DFT results

compound & case & method & remark & harmonic wavenumber [cm⁻¹] & harmonic band position after H → D exchange [cm⁻¹] \\
\hline
α-cristobalite SiO2(101) with 4.9 single silanols per nm² & band of the O-H stretch of weakly hydrogen-bonded OH bonded to Ru and Si (one mode per cell) at the reacting site after the step O-Ru(EtCp)* + N2H4 → O-Ru(NHNH2)* + EtCpH (earlier: Ru(EtCp)(dmpd) binds at O-H and loses dmpd as Hdmpd; dmpd = 2,4-dimethylpentadienyl), 1.6 nm² cell & r²SCAN+rVV10 & such values missed their lab check in r2SCAN+rVV10; the product may have lower forms & 3584 & 2612 \\